Simulation summary

uncovered (111) face of platinum, surface Pt atom (bonded to 9 Pt, and to C of the adsorbate; 0.2 Å above the adsorbate-free surface's top heavy atom; one of 2 alike) beside the adsorbed product of the step Ru(dmbd)(CO)3 → Ru(dmbd)(CO)2* + CO* (dmbd = 2,3-dimethylbutadiene), θ = 0.94 nm⁻² by r²SCAN+rVV10 (remark: the program warned about the relaxation's electronic state; the product may have lower forms) → minimum Pt–Pt bond length 2.77 Å, longest Pt–Pt bond length 2.93 Å, Pt–C bond length to the adsorbate 2.01 Å